formula; case; method; remark; result
gaseous GeH2(NCMe); name: (acetonitrile)dihydridogermanium; CCSD(T)//ωB97X-D3(BJ); not checked against measurements; "vertical ionisation energy (VIE) 7.79 eV; adiabatic ionization energy 7.15 eV; adiabatic electron affinity (anion is a weakly bound complex of fragments) 0.90 eV; negative-ion vertical detachment energy (ion made up of loosely held fragments) 1.53 eV"
gaseous AlH2(OtBu); name: (tert-butoxo)dihydridoaluminium; r²SCAN-D4//ωB97X-D3(BJ); not checked against measurements; "vertical ionisation energy (VIE) 9.43 eV; adiabatic ionization energy 8.95 eV"